DFT results

## Si2GeSn (space group P3m1)
DFT-PBEsol results
average Fermi velocity: 3.798 10⁵ m/s

## ScNb2Zn (space group P4/mmm)
BEEF-vdW results
remark: doubtful
average Fermi velocity: 2.487 10⁵ m/s

## CaAgYZn (space group P4mm)
DFT-HSE06 results
average Fermi velocity: 4.155 10⁵ m/s

## In2Al (space group P4/mmm)
WC results
remark: doubtful
average Fermi velocity: 9.893 10⁵ m/s

## hcp elemental barium, initial structure: hcp
DFT-HSE06 results
remark: doubtful
average Fermi velocity: 3.505 10⁵ m/s

## Ru2ZrN (space group Cmmm)
DFT-PBEsol results
remark: doubtful
average Fermi velocity: 3.680 10⁵ m/s

## PdCd (space group Pm-3m)
AM05 results
remark: doubtful
average Fermi velocity: 7.998 10⁵ m/s

## Mn3Ni (space group Pm-3m)
GAM results
remark: doubtful
average Fermi velocity: 2.494 10⁵ m/s
VRH shear modulus G: 153.2 GPa
modulus of elasticity (Hill average): 381.1 GPa
c11: 363.6 GPa
c12: 190.4 GPa
c44: 224.3 GPa